Boltzmann equation in r2SCAN+U predicts that Mn3WO6 (R-3) (remark: without scattering by spins) has a ratio of maximum to minimum directional lattice thermal conductivity at 300 K from the Boltzmann transport equation with r2SCAN+U of 1.15, a r2SCAN+U BTE phonon thermal conductivity κph in the direction of poorest heat conduction at 300 K of 1.86 W m⁻¹ K⁻¹ and an average lattice thermal conductivity at 300 K (r2SCAN+U) of 2.05 W m⁻¹ K⁻¹. the Boltzmann equation for a metal (r2SCAN, scaled by Ziman's formula, with PBEsol's spin-orbit correction) gives orthorhombic Li2Pd3Au7 (No. 69) a phonon contribution to the resistivity at 77 K from Ziman's formula with the r2SCAN functional and any spin-orbit coupling (SOC) correction of 1.33 μΩ·cm. Boltzmann equation in the hybrid HSE06 predicts that orthorhombic CrVO4 has a proportion of κ_lat carried by interband phonon tunnelling at 300 K in HSE06 of 0.85 % and an average frequency-normalised phonon broadening at 300 K at the HSE06 level of 0.7 %. strained cells' stresses (r2SCAN+U) predicts that monoclinic Sr2Ti3O8 (No. 12) has a longitudinal modulus M passed to AMSET of 193 GPa. r2SCAN meta-GGA predicts that a (11-20)-oriented surface of rhombohedral Ba2LuBiO6 (No. 148) has a surface energy of 1.22 J/m2. r2SCAN+rVV10 predicts that CdZnSeS (R3m) has a max. principal κL (300 K, BTE, r2SCAN) of 10.07 W m⁻¹ K⁻¹. r2SCAN+rVV10 predicts that a (110)-oriented surface of orthorhombic Mg3MoN4 (No. 31) has a surface energy of 1.44 J/m2. r2SCAN meta-GGA gives monoclinic LiCdGaS3 (No. 8) (carriers: holes, per-atom: 0.05) a superconducting Tc at 0.05 holes/atom (r2SCAN) of 0.0 K, a r2SCAN superconducting transition temperature from anisotropic theory with 0.05 holes per atom of 0.0 K, a λ (r2SCAN, 0.05 holes/atom) of 0.193 and a logarithmic average phonon frequency ω_log at 0.05 holes per atom in r2SCAN of 13.2 meV. G0W0 with spin-orbit coupling predicts that orthorhombic In5As3Se3 (No. 25) has a theoretical E_gap of 1.01 eV. G₀W₀@r2SCAN predicts that Cd4ZnSe5 (R3m) has a G0W0 Fermi surface complexity factor for holes of 0.9, a single-shot GW effective mass of holes in the lightest direction of 0.57 m_0, a mh* (G0W0, heaviest direction) of 2.97 m_0, an assured hole complexity factor (G0W0) of 0.9 and an assured G0W0 hole DOS effective mass of 0.75 m_0. DFT (PBEsol) predicts that antiperovskite La3InC has a ΔEf of -0.31 eV/atom. r2SCAN+rVV10 gives a (101)-oriented surface of alpha-AgSbS2 (No. 15) a surface energy of 0.41 J/m2.